Computed values

optB88-vdW//rev-vdW-DF2 predicts that the reaction between adsorbed cyclo[C(C(CH<sub>2</sub>)(CH<sub>3</sub>))CHCHC(CH<sub>3</sub>)CHCH] and adsorbed O that yields adsorbed cyclo[C(C(CH)(CH<sub>3</sub>))CHCHC(CH<sub>3</sub>)CHCH] and OH on Ru(0001) (remark: the same calculation in rev-vdW-DF2 missed its lab check) has a ΔE‡ from the separately adsorbed reactants of 1.63 eV.

optB88-vdW//rev-vdW-DF2 gives the surface reaction Sc(C<sub>2</sub>H<sub>5</sub>)Cl<sub>2</sub>(ads) + H(ads) → ScCl<sub>2</sub>(ads) + C<sub>2</sub>H<sub>6</sub>(ads) on Al/Sc-terminated Al<sub>3</sub>Sc(111) (remark: the same calculation in rev-vdW-DF2 missed its lab check) a ΔE‡ from the separately adsorbed reactants of 1.34 eV.

RPBE//rev-vdW-DF2 predicts that the reaction MoCp2* + H* → Mo(Cp)* + CpH* on Mo(111) (remark: the saddle is only one stage's, and another may be higher; DFT didn't follow the whole path) has a ΔE‡ from the separately adsorbed reactants of 1.39 eV.

rev-vdW-DF2 predicts that the reaction MoCp2* + H* → Mo(Cp)* + CpH* on Si-terminated Mo3Si(110) (remark: this method missed its lab check; the saddle is only one stage's, and another may be higher; DFT didn't follow the whole path) has a ΔE‡ from the separately adsorbed reactants of 0.74 eV.

r²SCAN+rVV10//rev-vdW-DF2 gives the elementary step Ir(CH<sub>2</sub>CHCH<sub>2</sub>)(CO)<sub>3</sub>* + O* → Ir(CH<sub>2</sub>CHCH<sub>2</sub>)(CO)<sub>2</sub>* + CO<sub>2</sub>* on Ir(111) (remark: the same calculation in rev-vdW-DF2 missed its lab check; a bond is so stretched that an adsorbate may be little more than its pieces; a ligand is bound by another atom than usual; a lower path, on which other bonds change too, may exist; only an estimate, as no saddle converged; further bonds break past the saddle) a ΔE‡ from the separately adsorbed reactants of 1.19 eV.

rev-vdW-DF2 predicts that the ALD surface step NH<sub>3</sub>* + Br* → NH<sub>2</sub>* + HBr* on the Al-terminated γ-TiAl(110) slab (remark: this method missed its lab check; a lower minimum lies just before the saddle) has a ΔE‡ from the separately adsorbed reactants of 1.48 eV.

rev-vdW-DF2 gives the elementary step CH<sub>3</sub>CN* + O* → CH<sub>2</sub>CN* + OH* on Co(0001) (remark: this method missed its lab check) a ΔE‡ from the separately adsorbed reactants of 1.37 eV.

r²SCAN+rVV10//rev-vdW-DF2 predicts that H<sub>2</sub>(ads) + Br(ads) → HBr(ads) + H(ads) on Si-terminated TaSi<sub>2</sub>(10-12) (remark: the same calculation in rev-vdW-DF2 missed its lab check; a lower path, on which other bonds change too, may exist) has a ΔE‡ from the separately adsorbed reactants of 1.27 eV.

RPBE//rev-vdW-DF2 gives the reaction CuCl* + Zn* → ZnCl* + Cu* on Cu(111) (remark: the saddle is only one stage's, and another may be higher; a lower minimum lies just before the saddle; DFT didn't follow the whole path; the top lies below the separated reactants or products) a ΔE‡ from the separately adsorbed reactants of -0.25 eV.

optB88-vdW//rev-vdW-DF2 gives hydrogen abstraction from CH<sub>3</sub>OH* by acac*, yielding CH<sub>3</sub>O* and Hacac*, on Pt(111) (Hacac: acetylacetone (enol), acac: acetylacetonate) (remark: the same calculation in rev-vdW-DF2 missed its lab check; the top lies below the separated reactants or products) a ΔE‡ from the separately adsorbed reactants of 0.18 eV.

optB88-vdW//rev-vdW-DF2 predicts that the reaction Rh(Me-amd)* + H* → Rh* + HMe-amd* on Rh(111) (HMe-amd: N,N'-dimethylacetamidine, Me-amd: N,N'-dimethylacetamidinate) (remark: the same calculation in rev-vdW-DF2 missed its lab check; the saddle is only one stage's, and another may be higher; DFT didn't follow the whole path) has a ΔE‡ from the separately adsorbed reactants of 0.63 eV.

r²SCAN+rVV10//rev-vdW-DF2 gives the reaction CoCp(CO)2* + H* → Co(CO)2* + CpH* on Al/Co-terminated CoAl(110) (remark: the same calculation in rev-vdW-DF2 missed its lab check; the program warned about an electronic state; the energy of spin polarization is rev-vdW-DF2's; only an estimate, as no saddle converged; the slab's lower magnetic state isn't used) a ΔE‡ from the separately adsorbed reactants of 1.64 eV.

rev-vdW-DF2 gives the surface reaction TiF<sub>4</sub>* + H* → TiF<sub>3</sub>* + HF* on the Al-terminated Al<sub>3</sub>Ti(110) surface (remark: this method missed its lab check; the saddle is only one stage's, and another may be higher; DFT didn't follow the whole path) a ΔE‡ from the separately adsorbed reactants of 2.33 eV.

rev-vdW-DF2 predicts that the elementary step WHF<sub>5</sub>* + H* → WF<sub>5</sub>* + H<sub>2</sub>* on W(110) (remark: this method missed its lab check; only an estimate, as no saddle converged) has a ΔE‡ from the separately adsorbed reactants of 0.66 eV.

RPBE//rev-vdW-DF2 predicts that the reaction AlH(CH<sub>3</sub>)<sub>2</sub>Cl* + RuCl(CO)<sub>3</sub>* → Ru(CH<sub>3</sub>)Cl(CO)<sub>3</sub>* + AlH(CH<sub>3</sub>)Cl* on the Al-terminated RuAl(100) surface has a ΔE‡ from the separately adsorbed reactants of 1.95 eV.

RPBE//rev-vdW-DF2 predicts that the reaction MoH2Cp2* + H* → MoH2(Cp)* + CpH* on Si-terminated hexagonal MoSi2(10-11) (remark: DFT didn't follow the whole path) has a ΔE‡ from the separately adsorbed reactants of 1.58 eV.

rev-vdW-DF2 gives the reaction Ta(CH<sub>3</sub>)<sub>3</sub>Cl<sub>2</sub>* + Al(CH<sub>3</sub>)<sub>2</sub>* → Ta(CH<sub>3</sub>)<sub>3</sub>Cl* + Al(CH<sub>3</sub>)<sub>2</sub>Cl* on the Al-terminated Al<sub>3</sub>Ta(110) surface (remark: this method missed its lab check; an adsorbed state has a lower form, perhaps behind a barrier; only an estimate, as no saddle converged) a ΔE‡ from the separately adsorbed reactants of 0.41 eV.

optB88-vdW//rev-vdW-DF2 gives the reaction Ni(tmeda)Cl2* + SiH3* → Ni(tmeda)Cl* + SiH3Cl* on Si-terminated NiSi2(111) (tmeda: tetramethylethylenediamine) (remark: the same calculation in rev-vdW-DF2 missed its lab check; the path may rise further; only an estimate, as no saddle converged; further bonds break past the saddle) a ΔE‡ from the separately adsorbed reactants of 0.96 eV.

rev-vdW-DF2 predicts that the reaction H2* + Cl* → HCl* + H* on Al-terminated θ-CuAl2(001) precovered with 9.6 Cl per nm² (1.46 nm² cell) (remark: this method missed its lab check on clean surfaces' barriers; the surface itself rearranges; an adsorbed state may be short-lived; the layer has a lower arrangement that the search missed; the barrier may be too high, as the path starts above the reactants' lowest state; may include a further rebuilding of the surface) has a ΔE‡ from the separately adsorbed reactants of 1.44 eV.

r²SCAN+rVV10//rev-vdW-DF2 gives the surface reaction Al(CH<sub>3</sub>CH(CH<sub>2</sub>)CH<sub>3</sub>)3(ads) + IrCl(CO)<sub>3</sub>(ads) → Al(CH<sub>3</sub>CH(CH<sub>2</sub>)CH<sub>3</sub>)3Cl(ads) + Ir(CO)<sub>3</sub>(ads) on Al/Ir-terminated IrAl(110) (remark: the same calculation in rev-vdW-DF2 missed its lab check; only an estimate, as no saddle converged) a ΔE‡ from the separately adsorbed reactants of 0.30 eV.

RPBE//rev-vdW-DF2 gives the step NbBr<sub>5</sub>* + Si* → NbBr<sub>4</sub>* + SiBr* on NbSi<sub>2</sub>(10-12) with Si termination (remark: further bonds break past the saddle) a ΔE‡ from the separately adsorbed reactants of 0.52 eV.

RPBE//rev-vdW-DF2 gives the reaction Ti(CH3)2Cp2* + H* → Ti(CH3)2(Cp)* + CpH* on Si-terminated C54-TiSi2(111) (remark: only an estimate, as no saddle converged) a ΔE‡ from the separately adsorbed reactants of 2.16 eV.

rev-vdW-DF2 gives the reaction N(CH3)2* + NH3* → HN(CH3)2* + NH2* on N-terminated ε-TaN(10-11) (remark: this method missed its lab check) a ΔE‡ from the separately adsorbed reactants of 1.10 eV.

optB88-vdW//rev-vdW-DF2 predicts that the reaction Ni(dmap)2* + H* → Ni(dmap)* + Hdmap* on Ni(111) (Hdmap: 1-dimethylamino-2-propanol, dmap: 1-dimethylamino-2-propoxide) (remark: the same calculation in rev-vdW-DF2 missed its lab check; the saddle is only one stage's, and another may be higher; DFT didn't follow the whole path) has a ΔE‡ from the separately adsorbed reactants of 0.99 eV.

rev-vdW-DF2 gives the reaction SiCl* + H* → HCl* + Si* on Si-terminated tetragonal WSi2(112) (remark: this method missed its lab check) a ΔE‡ from the separately adsorbed reactants of 1.53 eV.